Calculated properties

Within r²SCAN+rVV10, CsFeTiSe$_{3}$ [P2$_{1}$/m] is found to have an ω$_{p}$ of 0.89 eV, a root mean square (RMS) electron velocity on the Fermi surface of 1.69 ×10⁵ m/s, a figure of merit ρ$_{0λ}$ of 115 ×10⁻¹⁶ Ω m², a lowest free-carrier plasma energy of 0.21 eV, a highest plasma frequency ω$_{p}$ in any direction of 1.21 eV and a product of bulk resistivity and mean free path (ρ$_{0λ}$) along the optimal axis of 65.7 ×10⁻¹⁶ Ω m². Co$_{3}$Ni$_{2}$Rh$_{2}$ [C2/m] was studied in DFT-r2SCAN, where its ω$_{p}$ equals 5.46 eV, its root mean square (RMS) electron velocity on the Fermi surface equals 3.67 ×10⁵ m/s, its figure of merit ρ$_{0λ}$ equals 7.60 ×10⁻¹⁶ Ω m², its lowest free-carrier plasma energy equals 4.74 eV, its highest plasma frequency ω$_{p}$ in any direction equals 6.36 eV and its product of bulk resistivity and mean free path (ρ$_{0λ}$) along the optimal axis equals 5.28 ×10⁻¹⁶ Ω m².